cubic H8N2ClF (No. 216), at 2.5 GPa by DD-PBE0 → computed electronic band gap 9.44 eV
tetragonal VIr3Ga2 (No. 123), at 5 GPa by HSE06 → computed electronic band gap 0.00 eV
HfZrSe2Te2 (P-3m1), +1% biaxial strain in the (0001) plane by HSEsol → computed electronic band gap 0.28 eV
cubic V4N (No. 221) by HSE06 → computed electronic band gap 0.00 eV